According to HSE06, HfV₃Si₂C₂ (space group P3m1) has a computed band gap of 0.0 eV.
At the OFR2 level, NbFe₂In (space group Fm-3m) shows a formation energy of 0.0 eV/atom.
According to r²SCAN, Ba₂Nb₂O₇ (space group C2/m) has a lattice constant a of 8.001 Å, a lattice constant b of 10.50 Å, a lattice constant c of 5.454 Å, a density of 4.234 g/cm³, a mean distance to the nearest neighbour of 1.992 Å and a β of the conventional cell of 101.4 °.
At the PBEsol level, CsCd₄As₃ (space group P4/mmm) shows a lowest optical phonon at the zone centre (negative if imaginary) of 23.26 cm⁻¹, a mean lattice thermal conductivity at 300 K of 0.851 W/(m K), a lattice thermal conductivity across the c axis at 300 K of 1.081 W/(m K), a lattice thermal conductivity along the c axis at 300 K of 0.392 W/(m K) and a mean lattice thermal conductivity at 300 K with a single isotope of each element of 0.853 W/(m K).
According to PBEsol, K₂AuBr₂Cl₂ (space group Cmmm) (remark: doubtful: a missing or small moment may come from starting with too little spin, or none) has a density of states within about 0.4 eV of the Fermi level of 0.311 states/eV per atom.
According to r2SCAN-L, ScAuCo₄ (space group F-43m) has a density of states within about 0.2 eV of the Fermi level of 1.131 states/eV per atom, a spin polarisation near the Fermi level of -79.61 % and a largest spin moment on one atom of 1.595 μB.
At the SevenNet-l3i5 (machine-learned potential) level, Ni2AgCuIn2 (space group P3m1) (-1% biaxial strain in the (11-20) plane) shows an energy relative to the unstrained cell of 1.150 meV/atom and a mean in-plane stress, positive in tension of -1.198 GPa.
At the HSE12+SOC level, BaCdSe2 (space group P63/mmc) shows an elastic Debye temperature of 177.2 K.
According to LDA, ScRhGe (space group P-62m) has a computed band gap of 0.0 eV.
According to r²SCAN, LaPdZnGe₂ (space group I-4m2) has a resistivity from phonons at 300 K (in the basal plane) of 25.96 μΩ cm, a resistivity from phonons at 300 K (along c) of 34.02 μΩ cm, an electron-phonon coupling constant λ of 0.431 and an electrons' mean free path at 300 K of 8.265 nm.
According to r²SCAN, AlB4N4P (space group R3m) (+1.2% shear strain between [11-20] and [1-100]) has a mean distance to the nearest neighbour of 1.624 Å, a shortest distance from Al to its first shell of neighbours of 1.777 Å and a longest distance from Al to its first shell of neighbours of 1.890 Å.
At the r²SCAN level, Mg₃CuGa₂Al₃ (space group P-62m) shows a density of states within about 0.2 eV of the Fermi level of 0.286 states/eV per atom.
At the PBEsol level, Al₃BN₂P₂ (space group P-4m2) shows a shear modulus (Hill average) of 88.84 GPa, a Young's modulus (Hill average) of 222.8 GPa, an elastic constant C11 of 284.9 GPa, an elastic constant C12 of 51.67 GPa and an elastic constant C13 of 119.3 GPa.
According to GFN1-xTB (tight binding), Pb₅SnSe₃Te₃ (space group P3m1) has a lowest optical phonon at the zone centre (negative if imaginary) of 28.55 cm⁻¹.
At the mBEEF level, SrGeTa₂O₈ (space group C2/m) shows a volume of 15 Å³/atom.
At the PBEsol level, TiMnCoGe (space group F-43m) (remark: without LO-TO splitting) shows a highest zone-center phonon frequency of 287 cm-1.